DFT results

In₂SeS, 2D form
functional: HSE06@PBE
calculated smallest direct gap: 2.641 eV

TaReS₄ in No. 187
functional: PBE
electronic DOS in a window of about ±0.2 eV centered on the Fermi energy: 0.711 states/eV per atom

Sr₂Pd₂Zn in No. 15
functional: MACE-MPA-0 (machine-learned potential)
Hill-averaged shear modulus G_H: 21.04 GPa
Young's modulus E in the Hill approximation: 54.29 GPa
isotropic Poisson ratio (VRH): 0.290
polycrystalline longitudinal sound velocity: 3.416 km/s
shear sound speed (polycrystalline): 1.858 km/s
Debye temperature Θ_D from the average sound velocity: 211.9 K

LiBiSeTe in No. 31, [001] axis strained uniaxially by +1%
functional: PBEsol
calculated band-gap energy: 0.84 eV

Ca₂MnIn₈ in No. 123
functional: PBE
magnetic moment: 0.00 Bohr magnetons per atom

zirconium disulfide in No. 225
functional: PET-MAD-S 1.6 (machine-learned potential)
volume: 20.3 Å3/atom

wurtzite zinc oxide, [0001] axis strained uniaxially by +2.4%
functional: CHGNet 0.3.0 (machine-learned potential)
strain energy per atom: 2.657 meV per atom
σ_uniaxial (tensile > 0): 2.938 GPa

LaBaPI₂ in No. 187, 6 GPa
functional: r2SCAN+rVV10
remark: doubtful: the gap is so narrow that the bands may be inverted
harmonic mean of the directional hole effective masses: 0.227 m0

Pb₅ZrMn₄O₁₅ in No. 25
functional: PBE+U
E_f: -1.86 eV/atom

silver carbonate in No. 12
functional: PBE
electron effective mass m*: 0.55 m0

Re₂TeMoO₁₂ in No. 99
functional: PBEsol
remark: doubtful
electronic DOS in a window of about ±0.4 eV centered on the Fermi energy: 0.127 states/eV per atom

AuGaS₂ in No. 187
functional: LDA
E_f: -0.17 eV/atom